| Compound | Space group | Case | Functional | Mass density [g/cm3] | Mean nearest-neighbour distance [Å] | Cell length a [Å] | b lattice parameter [Å] | Unit-cell edge length c [Å] | Mean interatomic distance between iron and its 3 nearest neighbouring atoms [Å] |
|---|---|---|---|---|---|---|---|---|---|
| Ag2AlCl6FeI2 | P1, triclinic | 2 + 2 superlattice | r²SCAN | 3.349 | 2.308 | 5.848 | 6.010 | 21.73 | 2.205 |